DFT results

Ti3Mo2Ni (P4/mmm) was studied in EAM (force field), where its elastic modulus C44 equals 90.28 GPa and its Poisson's ratio from the Hill-averaged bulk and shear moduli equals 0.303.
Cs2KRbIn4O4 (P1) was studied in r2SCAN, where its conduction-band effective mass equals 0.49 m0.
Neutral antisite aluminum on the gallium sublattice in ordered TiMnRhGa₀.₅Al₀.₅ (P-4m2) (32-atom simulation cell) was studied in r2SCAN (remark: doubtful: the cells may be in different spin or electronic states, so their differences needn't come from the stated change), where its D(E) averaged from about 0.4 eV below to about 0.4 eV above EF equals 0.534 states/eV per atom, its spin polarization near EF equals -59.94 %, its total spin magnetic moment of the cell equals 8.234 μ_B and its largest on-site spin moment equals 1.645 μ_B.
Within vdW-DF3-opt2, the (1 0 0) surface of Pd₂Sr₂Ba (Cmc2₁) (8.9 Å slab) (remark: doubtful: it includes the strain energy of another functional's geometry) is found to have a specific surface energy of 0.67 J/m².
In₄AuAg₃Nb₄ (Imm2) was studied in r2SCAN, where its D_calc equals 9.930 g/cm³, its nearest-neighbor distance averaged over all atoms equals 2.777 Å, its a equals 4.662 Å, its unit cell dimension b equals 12.00 Å, its lattice parameter c equals 8.082 Å and its average bond length from Au to its 11 closest atoms equals 2.966 Å.
The (1 1 0) surface of SnPt₄Sc₅ (P4/mmm) (9.2 Å slab) was studied in r2SCAN, where its specific surface energy equals 1.06 J/m².
An antimony substitutional on phosphorus (site 6 of 6) in Ga₃In₄P₆As (Imm2) (1/12 substitution) was studied in PET-MAD-S 1.6 (machine-learned potential), where its energy of substitution equals 0.70 eV.
Within HISS, a thin film exposing the (001) face of Nb₂Ta₈Zr (roughly 7 angstroms thick, using the ordered phase's crystallographic axes, outermost tantalum atoms replaced by hafnium) is found to have a D(E) averaged from about 0.2 eV below to about 0.2 eV above EF of 0.853 states/eV per atom.
The (110) surface of WP2 (C2/m) (8.7 Å film) was studied in PBEsol, where its specific surface energy equals 1.60 J/m².
Within r²SCAN+rVV10, Sr2CoAuN (P4/mmm) is found to have a D(E) averaged from about 0.4 eV below to about 0.4 eV above EF of 0.424 states/eV per atom.
Within LDA, MnBa₃Ge₂O₈ (P-3m1) is found to have a largest on-site spin moment of 4.293 μ_B.
The (11-20) surface of HfRb₂F₆ (P-3m1) (12.2 Å slab) was studied in OFR2 (remark: doubtful: it includes the strain energy of another functional's geometry), where its specific surface energy equals 0.33 J/m².
Within BLYP, the (100) surface of FeIr2Pt (I-4m2) (7.6 Å film) is found to have a net magnetization of 0.88 Bohr magnetons per atom.
Within PBEsol, a neutral vacancy on the zirconium sublattice in Ni₉TiZr₂ (P4/mmm) (48-atom supercell, elemental reference states) is found to have a formation energy E_f of 3.03 eV.
Within HSE06, a neutral vacancy on the fluorine sublattice (4-fold site) in Li₂BF₅ (I4₁/amd) (32-atom supercell, elemental reference states) (remark: doubtful: it includes the strain energy of another functional's geometry) is found to have a formation energy E_f of 7.19 eV.
Within vdW-DF3-opt1, the (11-20) surface of lithium niobate-type TiMgO₃ (10.1 Å slab) is found to have a conduction band minimum below the vacuum level of 4.23 eV.
Ti₅Ge₃ (P6₃/mcm) was studied in r2SCAN, where its D(E) averaged from about 0.4 eV below to about 0.4 eV above EF equals 0.670 states/eV per atom.
Ni2BiSbO8 (Imm2) was studied in HISS, where its largest on-site spin moment equals 1.149 μ_B.
Neutral antisite sulfur on the germanium sublattice in Sr₄GeS₅ (I4) (40-atom supercell, elemental reference states) was studied in LAK (remark: doubtful: it includes the strain energy of another functional's geometry), where its formation energy E_f equals 2.02 eV.
The (11-20) surface of NaLiO2 (P63/mmc) (4.9 Å film) was studied in HISS, where its computed minimum vertical band gap equals 4.332 eV.
A neutral vacancy on the barium sublattice (next to 2 Ba, 6 Ca and 4 Sr) in Ca₈Sr₃Ba₃ (P-1) (28-atom simulation cell) was studied in SCAN+rVV10, where its D(E) averaged from about 0.4 eV below to about 0.4 eV above EF equals 1.301 states/eV per atom.
Within LDA, ordered MgS₀.₂Se₀.₈ (I-4) is found to have a computed E_gap of 2.69 eV.
CoFeMnTi (F-43m) was studied in PBEsol (remark: without LO-TO splitting), where its highest Γ-point phonon frequency equals 270 cm⁻¹.
Within r²SCAN+D4, the (1 0 1) surface of MgNaSb (P4/nmm) (11.8 Å slab) (remark: doubtful: it includes the strain energy of another functional's geometry) is found to have a specific surface energy of 0.74 J/m².